Simulation summary

CaFe2O4-type CaV₂O₄; PBEsol; formation energy: -2.59 eV per atom
Li₂CdGeTe₄ [I4̄2m]; GAM; formation energy: -0.41 eV per atom
In₂Al₄PSb₅ [Cm]; r²SCAN; formation energy: -0.27 eV per atom
InScSe₂ [P4/mmm]; revTPSS (remark: doubtful: it includes the strain energy of another functional's geometry); formation energy: -0.98 eV per atom
SrAg₃ [P6₃/mmc]; LDA; formation energy: -0.16 eV per atom
C15 TaCo₂; r²SCAN; formation energy: -0.12 eV per atom
Ge2HfCl7F [Cm]; rev-vdW-DF2; formation energy: -1.60 eV per atom
TaRu₃ [Pm3̄m]; r2SCAN+SOC; formation energy: -0.20 eV per atom
SnGe4S5 [Immm]; SOGGA; formation energy: -0.30 eV per atom
SrAuSi2 [Cmcm]; LDA (remark: doubtful: it includes the strain energy of another functional's geometry); formation energy: -0.55 eV per atom
TaGe₂ [Fddd]; vdW-DF-cx (remark: doubtful: it includes the strain energy of another functional's geometry); formation energy: -0.05 eV per atom
ZnHg4SeTe4 [Imm2]; r²SCAN; formation energy: -0.27 eV per atom
BaSrCu₃O₅ [C2/m], C2/m configuration, 100% heteroatomic pairs; PBEsol; formation energy: -1.52 eV per atom
MgTi3Fe4 [R-3m]; rMS-RPBEl (remark: doubtful: it includes the strain energy of another functional's geometry); formation energy: -0.11 eV per atom
Pt₂GeSi [Pmma]; LDA (remark: doubtful: it includes the strain energy of another functional's geometry); formation energy: -0.52 eV per atom
ZnHg₃STe₃ [Pmm2]; SOGGA (remark: doubtful: it includes the strain energy of another functional's geometry); formation energy: -0.18 eV per atom